First-principles data

When RbAsSe2 (P-1) is calculated with r²SCAN, the electronic permittivity by r2SCAN is 5.67.
We ran r²SCAN on RbBaIrH6 (F-43m) and found that its electronic permittivity by r2SCAN is 3.31.
When CsLaTe2 (R-3m) is calculated with r²SCAN, the electronic permittivity by r2SCAN is 5.51.
We ran r²SCAN on IrSbTe (P213) and found that its electronic permittivity by r2SCAN is 17.89.
We ran r²SCAN on Ga4GeSiS4 (R3m) and found that its electronic permittivity by r2SCAN is 6.77.
We ran r²SCAN on Cs2MoSe4 (Pnma) and found that its electronic permittivity by r2SCAN is 4.79.
When K3Cu3N2 (R-3m) is calculated with r²SCAN, the electronic permittivity by r2SCAN is 6.18.
When RbF2 (I4/mmm) is calculated with r²SCAN, the electronic permittivity by r2SCAN is 2.79.
We ran r²SCAN on Ac2Th2O6Te (P4/nmm) and found that its electronic permittivity by r2SCAN is 5.29.
When BaH2SI2 (Pnma) is calculated with r²SCAN, the electronic permittivity by r2SCAN is 3.79.
When GaAlAs2 (P-4m2) is calculated with r²SCAN, the electronic permittivity by r2SCAN is 9.63.
We ran r²SCAN on KBr2Cl (P21/m) and found that its electronic permittivity by r2SCAN is 4.29.
We ran r²SCAN on Ag2In2SiSe6 (Cc) and found that its electronic permittivity by r2SCAN is 7.31.
We ran r²SCAN on CaMg2SbN (P4/mmm) and found that its electronic permittivity by r2SCAN is 12.58.
We ran r²SCAN on Na2ZnGeS4 (Pc) and found that its electronic permittivity by r2SCAN is 4.26.
When CsInF3 (Fm-3m) is calculated with r²SCAN, the electronic permittivity by r2SCAN is 2.83.